Crystal	Symmetry	System	Method	Remark	Result
MoRu3	P-6m2	dilute limit of Sr doping	r2SCAN	it replaces Ru; with a chemical potential of -0.04 eV for the replaced atom	solution energy relative to the elemental solute 3.81 eV
BeTe	F-43m	interstitial Te, in the growth that favours it most	r2SCAN with HSE06 band edges	-	ΔHf (EF = E_VBM + Eg/2) 4.39 eV
wurtzite gallium mononitride	P63mc	B on the Ga site neighboring a Ga self-interstitial	HSE06	B_Ga–Ga_i(+3) has rearranged away from the named sites; shallow levels aren't counted	most positive stable net charge 3 e
monoclinic zirconium(IV) oxide	P21/c	C on the O site neighboring Nb on the Zr site	HSE06	C_O–Nb_Zr(+7) may not be converged; C_O(+6) may not be converged	Eb for C_O[+6] + Nb_Zr[+1] ⇌ (C_O-Nb_Zr)[+7] (positive = bound) -0.80 eV
CdInPS	R3m	F on the S site	r2SCAN+rVV10 with HSE06 band edges	-	E(+1/-1) - E_VBM 1.37 eV; E_CBM - E(+1/-1) 0.21 eV
TaVO4(11-1)	P21/c	O-terminated, with TaVO2 beneath	r2SCAN+U	-	local moment on the vanadium atoms nearest the surface 1.47 Bohr magnetons
diamond-cubic germanium	-	substitutional Bi impurity neighboring a substitutional S impurity	HSE06	-	E(+1/-1) - E_VBM 0.69 eV; E_CBM - E(+1/-1) 0.05 eV
SnS2	R-3m	Sn on S's site, site 6c at 0 0 0.36	HSE06	further charges may be stable	E(+4/0) - E_VBM 1.85 eV; E_CBM - E(+4/0) 0.42 eV
KInTe2(100)	I4/mcm	Te-terminated, with KIn beneath	r2SCAN+rVV10	-	outward shift δz of outer Te atoms with respect to mid-slab 0.05 angstrom
ScAgAu3(20-1)	Cm	Au-terminated, with Ag beneath	r2SCAN	-	work function Φ 4.58 eV
zincblende magnesium selenide	F-43m	Sc on the Mg site	r2SCAN+rVV10 with HSE06 band edges	further charges may be stable	number of unpaired electrons in the +1 charge state 0.00; number of unpaired electrons in the 0 charge state 1
sinoite (disilicon dinitride oxide)	-	oxygen–silicon divacancy	r2SCAN	-	metastable E(+1/0) - E_VBM 0.74 eV
ordered Ga0.25Al0.75P	P-43m	antisite P on the Al sublattice	r2SCAN with HSE06 band edges	-	E(+2/+1) - E_VBM 1.26 eV; E_CBM - E(+2/+1) 1.06 eV; E(+1/0) - E_VBM 1.59 eV; E_CBM - E(+1/0) 0.73 eV; E(0/-1) - E_VBM 2.22 eV; E_CBM - E(0/-1) 0.10 eV
TmOI	P4/nmm	interstitial Tm	r2SCAN+rVV10 with HSE06 band edges	4f levels left out	E(+3/+2) - E_VBM 1.62 eV; E_CBM - E(+3/+2) 2.66 eV; E(+2/+1) - E_VBM 2.94 eV; E_CBM - E(+2/+1) 1.33 eV; E(+1/0) - E_VBM 3.33 eV; E_CBM - E(+1/0) 0.94 eV
BaMg2Si2O7	C2/c	(001) surface, ending in MgO over O, from the bulk band edges	r2SCAN	-	CBM depth below vacuum 0.88 eV
Y4AsTe2Se(001)	P2/m	terminated by a half-occupied layer of Te, with 2 Y beneath	r2SCAN+rVV10	-	work function Φ 4.54 eV